Computed values

Crystal	Symmetry	Method	Elastic constant C11 [GPa]	Elastic constant C12 [GPa]	Elastic constant C44 [GPa]
PtSiW	F-43m	PET-OMat-S (machine-learned potential)	153.3	207.5	-48.31